r2SCAN+SOC predicts that C12H23PSe (space group P-1, No. 2) has a valence spin splitting of 0.00 meV, a valence spin splitting coefficient α of 0.00 eV Å, a conduction spin splitting of 0.00 meV and a conduction spin splitting coefficient α of 0.00 eV Å.
r²SCAN predicts that AlTeS2 (space group R-3m) has a permittivity at 633 nm (ε1) of 3.9 and a permittivity at 633 nm (ε2) of 5.4.
r2SCAN+rVV10 predicts that Rb3La3ZrSe8 (space group R-3m) has an electrons per atom (filled shells, Se 4p) of 4.8 and a band centre from the valence band top (filled shells, Se 4p) of -1.30 eV.
r²SCAN predicts that CeCdTl (space group P63/mmc) has a sizes of spin moments (with spin-orbit coupling, Ce) of 1.24 μB.
r2SCAN+U gives Ca3MgMnO6 (space group R-3c, No. 167) a bulk modulus of 133 GPa.
r²SCAN predicts that Ba(PF6)F (space group P-1, No. 2) has a distance to the next valence band of 0.19 eV.
r²SCAN gives YbRuB4 (space group Pbam, No. 55) a states at the Fermi level of 0.48 per eV per atom.
r²SCAN gives BaCu5As3 (space group Cmcm, No. 63) a mean interband ε2 from 800 to 2500 nm of 20.
HSE06 gives Ag4SiP8 (space group I41/a) a calculated band gap of 1.70 eV.
r²SCAN predicts that CaY3Si8 (space group P-4m2) has a plasma frequency of 4.65 eV, a rms Fermi velocity of 6.89 ×10⁵ m/s, a resistivity times mean free path of 16.8 ×10⁻¹⁶ Ω m², a lowest plasma frequency of 3.44 eV, a highest plasma frequency of 5.15 eV and a resistivity times mean free path along best axis of 14.0 ×10⁻¹⁶ Ω m².
r²SCAN predicts that YNi2In2 (space group P4/nmm) has a states at the Fermi level per eV per atom of its element (Y 4d) of 0.88, a states at the Fermi level per eV per atom of its element (Ni 3d) of 0.65, a states at the Fermi level per eV per atom of its element (In 5s) of 0.049 and a states at the Fermi level per eV per atom of its element (In 5p) of 0.46.
r2SCAN+rVV10 predicts that Y4AlTeSe2 (space group P2/m, No. 10) has a states at the Fermi level of 0.38 per eV per atom.
r²SCAN gives dicobalt nitride (space group Pbcn, No. 60) a plasma frequency of 2.08 eV, a rms Fermi velocity of 1.42 ×10⁵ m/s, a resistivity times mean free path of 17.3 ×10⁻¹⁶ Ω m², a lowest plasma frequency of 1.83 eV, a highest plasma frequency of 2.28 eV and a resistivity times mean free path along best axis of 14.8 ×10⁻¹⁶ Ω m².
r²SCAN gives Ni2SnP (space group Pnma, No. 62) a states at the Fermi level of 0.30 per eV per atom.
r²SCAN predicts that LaAu2Ga2 (space group I4/mmm) has an electrons per atom (filled shells, La 5d) of 2.1, a band centre from the Fermi level (filled shells, La 5d) of -2.33 eV, an electrons per atom (filled shells, La 4f) of 0.1, a band centre from the Fermi level (filled shells, La 4f) of -1.99 eV, an electrons per atom (filled shells, Au 5d) of 9.6 and a band centre from the Fermi level (filled shells, Au 5d) of -4.89 eV.
r²SCAN predicts that CsAgF3 (space group I4/mcm, No. 140) has a mean Bader basin volume (Cs) of 31.7 Å³, a mean Bader basin volume (Ag) of 14.9 Å³ and a mean Bader basin volume (F) of 14.2 Å³.
r2SCAN+rVV10 predicts that C6H12CuN2O8 (space group Fdd2, No. 43) has a mean Bader charge (N) of -1.23 e, a mean Bader charge (H) of 0.37 e, a mean Bader charge (Cu) of 1.30 e, a mean Bader charge (C) of 1.12 e and a mean Bader charge (O) of -1.25 e.
r²SCAN gives ScFePd6 (space group P4/mmm, No. 123) a magnetic moment of 0.55 μB/atom.
r²SCAN gives CuCr4SnSe8 (space group F-43m) a plasma frequency of 1.74 eV, a rms Fermi velocity of 2.88 ×10⁵ m/s, a resistivity times mean free path of 57.9 ×10⁻¹⁶ Ω m² and a spin polarisation of current of -39 %.
r2SCAN+U predicts that vanadium trioxide (space group P-1, No. 2) has an electrons per atom (filled shells, V 3d) of 3.1, a band centre from the valence band top (filled shells, V 3d) of -2.50 eV, an electrons per atom (filled shells, O 2p) of 5.0 and a band centre from the valence band top (filled shells, O 2p) of -4.59 eV.
r²SCAN gives NbVP (space group Pnma, No. 62) a permittivity at 633 nm (ε1) of -1.6 and a permittivity at 633 nm (ε2) of 25.
r2SCAN+rVV10 predicts that Ba2InPaS6 (space group P21/c, No. 14) has a calculated least direct gap with spin-orbit coupling of 2.00 eV.
HSE06 predicts that BaAu(SeO3)2 (space group C2/c, No. 15) has a sizes of the largest moments within atomic spheres (Au) of 0.51 μB and a sizes of the largest moments within atomic spheres (O) of 0.10 μB.
r2SCAN+rVV10 predicts that Na2(OH)F (space group P21/m, No. 11) has an electron mass (at 10° from a) of 0.53 m_e, an electron mass (at 10° from the normal to the ab plane) of 0.54 m_e and an electron mass (along b) of 0.55 m_e.